Simulation summary

K2LiSb [F-43m] was studied in MACE-MPA-0+D3(BJ) (machine-learned potential) (remark: doubtful: the cell is unstable against strain in DFT), where its bulk modulus equals 25 GPa.